KIn2TaSe4 in #121 was studied in N12, where its bulk modulus equals 18 GPa.
BaVNiAs2 in #119 was studied in TM, where its electronic DOS in a window of about ±0.2 eV centered on the Fermi energy equals 0.476 states/eV per atom, its near-EF spin polarization equals 58.75 % and its maximum site-projected spin moment equals 1.266 Bohr magnetons.